Simulation summary

Task: estimate the drift-diffusion with HSE06 capture coefficients and PBE+U band edges corrected to HSE06 result for Hg in 1000 nm of Ga20In16N36, doped to 3e16 cm⁻³.
Answer: open-circuit voltage 1.41 V

Task: estimate the drift-diffusion with HSE06 capture coefficients and PBE+U band edges corrected to HSE06 result for the C impurity in 1000-nm-thick Ga<sub>21</sub>In<sub>15</sub>N<sub>36</sub> with a doping concentration of 7 × 10¹⁶ cm⁻³.
Answer: open-circuit voltage 1.38 V and solar efficiency 8.21 %

Task: estimate the drift-diffusion with HSE06 capture coefficients and PBE+U band edges corrected to HSE06 result for mercury in a 1000 nm thick film of Ga<sub>16</sub>In<sub>20</sub>N<sub>36</sub> with a doping level of 1×10^18 cm^-3.
Answer: open-circuit voltage 1.08 V